rhombohedral Eu3GdAl8 (R3m) by r²SCAN → number of electrons in occupied 5d states per Eu atom 1.9, occupied Eu 5d band center relative to the Fermi level -2.28 eV, number of electrons in occupied 4f states per Eu atom 6.8, occupied Eu 4f band center relative to the Fermi level -0.40 eV, number of electrons in occupied 5d states per Gd atom 2.2, occupied Gd 5d band center relative to the Fermi level -1.87 eV